{"formula": "hexagonal SrTa3Se6", "sg": "P6_3/mcm", "xc": "r2SCAN+rVV10", "reflectivity (450 nm) [%]": 34, "reflectivity (550 nm) [%]": 34, "reflectivity (633 nm) [%]": 33, "reflectivity (650 nm) [%]": 33}
{"formula": "hexagonal NpPt3", "sg": "P6_3/mmc", "xc": "r2SCAN", "average Bader charge of Np [e]": 1.71, "average Bader charge of Pt [e]": -0.57}
{"formula": "tetragonal MoCrGa", "sg": "I4mm", "xc": "r2SCAN", "mean Bader atomic volume of molybdenum [Å³]": 16.6, "mean Bader atomic volume of chromium [Å³]": 11.6, "mean Bader atomic volume of gallium [Å³]": 14.6}
{"formula": "YBiWO6", "sg": "P-31c", "xc": "r2SCAN", "energy above the ground-state hull [meV/atom]": 118, "cohesive energy per atom [eV atom⁻¹]": 5.96, "density ρ [g cm⁻³]": 7.57, "formation energy with SOC [eV atom⁻¹]": -2.399}
{"formula": "tetragonal Mg2Ir3PtSi4", "sg": "P-4m2", "case": "Ir-193 Mossbauer data", "xc": "r2SCAN", "average isomer shift relative to Ir metal [mm/s]": 0.96}
{"formula": "tetragonal La2Pd3P4", "sg": "P-4m2", "xc": "r2SCAN", "NN P–P separation [Å]": 2.23, "NN Pd–P separation [Å]": 2.47, "NN La–Pd separation [Å]": 3.09}
{"formula": "cubic MgZrAu2", "sg": "Fm-3m", "case": "Au-197 Mossbauer data", "xc": "r2SCAN", "ΔEQ(Au) [mm/s]": 0.00}
{"formula": "orthorhombic Ti6FeRu5", "sg": "Immm", "xc": "r2SCAN", "magnetization M [μB per atom]": 0.0}
{"formula": "tetragonal Ba3SnCl8", "sg": "I4/mmm", "xc": "r2SCAN+rVV10", "energy above the ground-state hull [meV/atom]": 38, "cohesive energy per atom [eV atom⁻¹]": 4.26, "density ρ [g cm⁻³]": 3.65, "formation energy with SOC [eV atom⁻¹]": -2.536}
{"formula": "Tl5Np2Cl12", "sg": "P1", "xc": "r2SCAN+U", "magnetization M [μB per atom]": 0.4}
{"formula": "tetragonal rubidium hexabromotellurate(IV)", "sg": "I4/m", "xc": "r2SCAN+rVV10", "NN Te–Br separation [Å]": 2.71, "NN Rb–Br separation [Å]": 3.57}
{"formula": "tetragonal AcMn2PaO8", "sg": "I-4", "xc": "r2SCAN+U", "atomic volume [Å3/atom]": 13}